First-principles data

bare Co(0001), ordered monolayer of the thiol C11H24OS (R-SH → RS* + ½ H2, R = 11-hydroxyundecyl), 3.81 molecules per nm², 1 per cell / optB88-vdW on rev-vdW-DF2 geometries (remark: not checked against measurements; uncertain by about 0.2 μB) / change in the ferromagnetic slab's spin moment on coating -0.5 μB per molecule